When CsI (Fm-3m, cubic) is calculated with hybrid DFT (HSE06), the computed band gap is 4.89 eV. In experiments on CsI (B2 (CsCl-type), Pm-3m), the band gap is 6.3 eV. We ran DFT (PBE) on CrK2S2 (Immm, orthorhombic) and found that its volume is 25.6 Å³/atom. When Cs2CuMnS4 (Fddd, orthorhombic) is calculated with DFT (PBE), the largest atomic moment is 1.71 μB, the magnetisation is 0.00 T and the lead of parallel spins over the best other order is -12 meV per magnetic atom. When AsO10Ta2V (Cm, monoclinic) is calculated with DFT (r2SCAN), the formation energy is -2.53 eV/atom.